[r2SCAN+rVV10] clean Ta(110), reaction OMe* + H* → MeOH (ligand's removal by adsorbed hydrogen; following MeOH → OMe* + H*), surface cell area 1.23 nm²: H-O distance at the transition state (a bond that the reaction forms) = 1.07 Å, H-Ta distance at the transition state (a bond that the reaction breaks, shortest of 3) = 2.35 Å, H-Ta distance at the transition state (a bond that the reaction breaks, longest of 3) = 2.80 Å, O-Ta distance at the transition state (a bond that the reaction breaks, shortest of 3) = 2.29 Å, O-Ta distance at the transition state (a bond that the reaction breaks, longest of 3) = 3.68 Å, lower bound on the transition state's imaginary frequency = 204 cm-1
[r2SCAN+rVV10] bare (0001) face of low quartz (SiO₂) terminated by siloxane groups, reaction N2H4 → NHNH2* + H* (dissociative adsorption), 1.44 nm² surface cell (remark: the saddle covers only part of the step; the saddle may be that of another motion): H-O distance at the transition state (a bond that the reaction forms) = 0.98 Å, N-Si distance at the transition state (a bond that the reaction forms) = 1.75 Å, H-N distance at the transition state (a bond that the reaction breaks) = 2.36 Å, O-Si distance at the transition state (a bond that the reaction breaks) = 1.96 Å, lower bound on the transition state's imaginary frequency = 219 cm-1